r2SCAN meta-GGA run on hexagonal Pt3Zn5Sn2 in P6_3/mmc, #194 finished: ρ = 11.28 g cm⁻³, energy above the lowest-energy combination of other phases = 41 meV atom⁻¹, cohesive energy = 3.54 eV/atom, total DOS at the Fermi energy = 0.24 per eV per atom
HSE06 hybrid DFT run on tetragonal ZrOSe in P4/nmm, #129 finished: calculated minimum direct band gap = 1.99 eV, calculated band-gap energy (incl. SOC) = 1.84 eV
r2SCANh run on tetragonal Sr2Mn2NCl5 in P-42_1m, #113 finished: calculated minimum direct band gap = 1.75 eV, ρ = 3.27 g cm⁻³
HSE06 hybrid DFT run on Na2Se2O7 in C2/c finished: calculated minimum direct band gap = 5.25 eV, ρ = 2.95 g cm⁻³, energy above the lowest-energy combination of other phases = 11 meV atom⁻¹
r2SCAN+rVV10 run on La2ZnRhSe6 in P1, no spin finished: E_f = -1.41 eV/atom
r2SCAN+rVV10 run on orthorhombic Ti2SnO6 in Pca2_1, #29 finished: average volume per atom = 10.7 A^3/atom
r2SCAN+U run on triclinic LiCrB2O5(OH) in P-1, #2, window: 2000 4000 finished: position of the strongest infrared absorption line in the range 2000 to 4000 cm⁻¹ = 3204 cm⁻¹, IR intensity of the strongest mode between 2000 and 4000 cm⁻¹ = 1419 km/mol per formula unit, integrated infrared intensity per unit volume over the 2000–4000 cm⁻¹ region = 17.10 km/mol per Å³, relative contribution of the most intense infrared peak in the range 2000–4000 cm⁻¹ to the total intensity of the whole spectrum = 10 %, ω_max(Γ) without LO-TO splitting = 3204 cm⁻¹
HSE06+D3 run on C28H30O2N8Se8S4 in P-1 finished: average volume per atom = 12.0 A^3/atom
r2SCAN+U run on MgMnVO4 in Imma finished: magnetic moment = 0.00 μB/atom
r2SCAN+rVV10 run on SnSb2Se3S in Pnma finished: average volume per atom = 27.2 A^3/atom
r2SCAN meta-GGA run on NaFe6P4 in P-6m2 (remark: the magnetic order is undecided) finished: maximum local magnetic moment = 2.53 μ_B, magnetization = 0.01 T, Fermi-level spin polarization magnitude = 1 %, energy by which FM order is favored over the best competing order = -48.8 meV per magnetic atom
r2SCAN meta-GGA run on hexagonal PdB3 in P6_3/mmc, #194 finished: E_f = 0.22 eV/atom